Simulation summary

formula & space group & system & method & remark & result \\
\hline
gaseous Ru(NH2)(hfac)(CO)2 & - & name: amidodicarbonyl(hexafluoroacetylacetonato)ruthenium & binary-encounter-Bethe (BEB) theory on Hartree-Fock orbitals with an ωB97M-V threshold & not checked against measurements & total cross section for ionization by electron impact at 10 eV 0.189 Å²; total cross section for ionization by electron impact at 12 eV 0.609 Å²; total cross section for ionization by electron impact at 15 eV 1.81 Å²; total cross section for ionization by electron impact at 20 eV 4.76 Å²; total cross section for ionization by electron impact at 30 eV 12.6 Å²; total cross section for ionization by electron impact at 50 eV 21.4 Å² \\
β-CSi & - & Pt atom occupying a Si lattice site (PtSi), ground-state configuration in each charge state & DD-r²SCAN & the spin is unsure; not checked against measurements & P_min (q = 0), lowest principal value of the elastic dipole tensor P_ij (P > 0 for expansion) 5.2 eV; P_2 (q = 0), elastic dipole tensor eigenvalue with P_1 ≤ P_2 ≤ P_3 (positive for expansion) 12.1 eV; largest principal value of the elastic dipole tensor in charge state 0 (positive for lattice expansion) 12.1 eV \\
amorphous InZnO_x (In/Zn = 5/1) & - & O atom (bonded to 3 In and 1 Zn at 2.06 to 2.27 Å), non-defective cell, melt-quench realization 6 & LAK on r²SCAN geometries & such values missed their lab check; a learned potential made the glass & ¹⁷O NMR quadrupolar coupling parameter C_Q -0.83 MHz \\
CdTe & - & vacancy on the Cd sublattice (VCd), total magnetization (μB): 0 for q = 0, 1 for q = -1 & HSE06 hybrid DFT & one charge is never the lowest (negative U); one vibration describes it poorly; from an extrapolated curve; such barriers missed their lab check, and real ones can be far lower & Marcus-theory energy barrier to electron capture, initial charge 0 0.02 eV; classical hole capture barrier at charge -1 from the configuration coordinate diagram 0.24 eV; Marcus barrier for hole capture in charge state -1 0.06 eV \\
bare Ru(0001) & - & surface Ru atom (bonded to H and 9 Ru, and to Ru of the adsorbate; level with the adsorbate-free surface's top heavy atom) beside reacted Ru(EtCp)2 (rearranged), coverage 0.99 per nm² & r²SCAN on r²SCAN+rVV10 geometries & other products may be lower & Bader effective charge of ruthenium in the ground state 0.04 e; Bader charge on Ru in the core-hole state, including the charge of the hole -0.26 e \\
amorphous GaZnO_x (Ga/Zn = 1/1) & - & Zn atom (bonded to 4 O; 3.81 Å from the defect) at an O vacancy (charge +2; the missing O was bonded to 2 Ga and 1 Zn; nearest metals Zn at 2.0 Å, Ga at 2.2 Å, Ga at 2.9 Å, Zn at 3.3 Å and Ga at 3.5 Å) & r2SCAN meta-GGA & such values missed their lab check; a learned potential made the glass; the sign means little, as η is near 1 & ⁶⁷Zn quadrupole coupling constant (C_Q) 21.9 MHz; electric-field-gradient (EFG) asymmetry η 0.92 \\
β-Ga2O3 & - & Os atom occupying a Ga lattice site (OsGa), charge +2, spin 3/2, on the Ga site with 6 O at a mean 2.00 Å, about Cs symmetry, nucleus: Ga with 6 O at 1.90 to 2.19 Å, 3.14 Å from the atom with the most spin, mean of 2 alike & r²SCAN on HSE06 geometries & the isotropic part lacks core polarization; in a test radical the isotropic part was over 25% off the all-electron value & gallium-69 contact hyperfine constant 35.0 MHz; Ga-69 dipolar hyperfine constant A_dip (A∥ = A_iso + 2A_dip) 1.68 MHz \\
pre-reactive complex for the protonolysis reaction MoO2Br2 + CH3SH → MoO2(CH3S)Br + HBr in the gas phase & - & in the singlet electronic state & ωB97X-D3(BJ) & - & length of the Mo–Br bond that is cleaved in the reaction 2.48 Å; Mayer bond order for the molybdenum–bromine bond that undergoes cleavage in the reaction 0.90; length of the H–S bond that is cleaved in the reaction 1.34 Å; Mayer bond order for the hydrogen–sulfur bond that undergoes cleavage in the reaction 0.94; distance between the Mo and S atoms that become bonded in the reaction 2.61 Å; Mayer bond order of the new Mo–S bond made by the reaction 0.55 \\
bare TiN(111), ending in Ti & - & recoil ejection of Ti from the surface, outermost Ti atom with 3 Ti-N bonds to the surface, 7.34 eV recoil along the outward surface normal, 0.93 nm² cell, 0 K, single trajectory & r²SCAN molecular dynamics & - & Ti kinetic energy perpendicular to the surface at 9.78 fs 6.29 eV; Ti kinetic energy perpendicular to the surface at 21.21 fs 4.73 eV; Ti kinetic energy perpendicular to the surface at 34.05 fs 4.03 eV; Ti kinetic energy perpendicular to the surface at 45.49 fs 3.53 eV; Ti kinetic energy perpendicular to the surface at 60.27 fs 2.97 eV; Ti kinetic energy perpendicular to the surface at 73.88 fs 2.30 eV \\
GaInO4Zn & R3m, #160 & Co atom occupying a Zn lattice site (CoZn) & HSE06 hybrid DFT & less sure for a partly filled d or f shell; a charge may not be stable; the host's gap may be too narrow; this method missed its lab check & (2+/+) double donor level above the valence band 0.16 eV \\
In_6/(2×1)-O/Mo(110) (θ_O = 0.5 ML, O at 3-fold hollow sites) & - & energetically best mounded or standing shape & r²SCAN+rVV10 & - & minimum In-In interatomic distance in the cluster 3.09 Å; nearest-neighbour distance to surface O 2.33 Å; net Bader charge of the cluster 1.98 e; cluster-projected net spin moment, Hirshfeld scheme 0.0 Bohr magnetons; E_adh, frozen free-cluster reference (positive = bound) 8.91 eV \\
non-crystalline In–Ga–Zn oxide with [In]:[Ga]:[Zn] = 1:4:1 & - & O atom (neighbours Ga at 1.85 Å (which has 4 O), Ga at 1.95 Å (5 O), In at 2.10 Å (5 O); 2.66 Å from the defect) at an O vacancy (charge 0; the missing O was bonded to 3 In and 1 Ga; nearest metals Ga at 1.6 Å, In at 1.8 Å, In at 2.6 Å, In at 2.7 Å and Ga at 3.2 Å) & HSE06 ΔSCF on r²SCAN geometries & not checked against measurements; a learned potential made the glass & core-electron binding energy shift ΔCEBE of O 1s from the O mean in the defect-free film 0.14 eV \\
non-crystalline In–Ga–Zn oxide with [In]:[Ga]:[Zn] = 4:2:3 & - & In atom (bonded to 5 O; 3.74 Å from the defect) at an O vacancy (charge 0; the missing O was bonded to 1 In, 1 Ga and 2 Zn; nearest metals Ga at 1.5 Å, Zn at 1.7 Å, Zn at 2.1 Å, In at 2.4 Å and Zn at 3.4 Å) & HSE06 on r²SCAN geometries & such values missed their lab check, which had only other elements; a learned potential made the glass & ¹¹⁵In nuclear quadrupole coupling constant (C_Q) 177 MHz \\
antipolar orthorhombic (Pbca) Hf0.5Zr0.5O2 with Sr on 6.25% of the cation sites and compensating vacancies on 3.12% of the O sites & - & clamped to the polar phase's (001) plane at 0% biaxial strain, in its own lowest orientation, one quasi-random Hf15Zr15Sr2O62 cell & HSE06 on r²SCAN+rVV10 geometries & not checked against measurements & relative energy with respect to the ferroelectric Pca2_1 film -16.4 meV per formula unit \\
fluorinated anatase TiO2(101) at an F density of 10.3 per nm² & - & reaction Ti* + 4 F* + HCOOH(g) → Ti vacancy + TiF3(HCOO)(g) + HF(g) at a top Ti atom (originally bonded to 4 O and 2 F), simulation cell with a 1.16 nm² cross-section parallel to the surface & r²SCAN+rVV10 & this method missed its lab check on which materials etch & overall reaction energy per removed atom 3.99 eV \\
fully passivated Ge(100)-2×1 with one SH on each dimer atom along one side of the row and one H on each along the other & - & band of the bend of SH bonded to Ge (one mode per cell) at the reacting site after the step S-H* + MoO2Cl2 → S-MoO2Cl* + HCl, cell covering 1.3 square nanometres & DFT (PBEsol) & not checked against measurements; the product may have lower forms & per-cell infrared absorption intensity for light polarized normal to the surface 0.6 km/mol \\